First-principles data

When BaMgAu2 in R-3m is calculated with AM05, the volume per atom is 26.4 Å³/atom.
When In2Ge2O7 in Fd-3m is calculated with PBEsol, the calculated E_gap is 1.32 eV. Experimentally, In2Ge2O7 (C2/m) has a band gap of 4.43 eV.
We ran PET-OMat-S (machine-learned potential) on LaInSe2 in R-3m and found that its elastic modulus C44 is 19.38 GPa, its Poisson's ratio (Hill) is 0.273, its longitudinal wave speed c_L in a polycrystal is 3.287 km/s, its aggregate shear-wave velocity V_S is 1.837 km/s and its θ_D from the mean sound velocity is 191.3 K.
When LaAuZnAl2 in I-4m2 is calculated with PET-MAD-S 1.6 (machine-learned potential), the enthalpy of formation is -0.63 eV/atom.
When TiNiGa in P-62m (-1% equibiaxial strain in (10-10)) is calculated with r2SCAN+SOC, the calculated E_gap is 0.00 eV.
We ran r2SCAN+D3(BJ) on V2Se2BrCl in Pm (remark: doubtful: the cell and its end members may not have kept one structure) and found that its ΔH_mix relative to VSeBr (P21/m) and VSeCl (P21/m) is 3.446 meV per atom.
We ran r2SCAN on Al3PAs2 in Imm2 and found that its B_0 is 81 GPa.
When Sn5Ge4Si in R3m is calculated with r2SCAN, the enthalpy of formation is 0.13 eV/atom.
When H2InI2Br3 in P1 is calculated with rVV10, the conduction-band effective mass is 0.53 m₀.
When Rh5Mg in Cmmm is calculated with HSE06, the calculated E_gap is 0.00 eV.
We ran r2SCAN on Y4Ga2N in I4/mmm and found that its ρ(300 K) is 79.8 μΩ cm.
We ran r2SCAN on La2Ir3Ga in R-3m and found that its volume per atom is 19.2 Å³/atom.
When Zr2CrN in R-3m is calculated with r2SCAN-L (remark: doubtful: it includes the strain energy of another functional's geometry), the enthalpy of formation is -0.70 eV/atom.
We ran PBEsol on TiMo7 in P4/mmm (biaxially strained by -3% in the (001) plane, cell otherwise fixed) (remark: without LO-TO splitting) and found that its top zone-centre optical mode is 333 cm^-1.
We ran r2SCAN on In3AlNP3 in Cm (remark: without LO-TO splitting) and found that its top zone-centre optical mode is 490 cm^-1.
We ran LDA+U on CrCdGaF6 in P312 (remark: doubtful: it relaxed to a cell whose proportions differ from the given one's by over 8%) and found that its hole eff. mass (directional harmonic avg.) is 1.664 m₀, its G_VRH is 11.29 GPa, its Young's modulus (Voigt–Reuss–Hill average) is 31.10 GPa, its elastic modulus C11 is 91.67 GPa, its elastic modulus C12 is 70.69 GPa and its elastic modulus C13 is 32.04 GPa.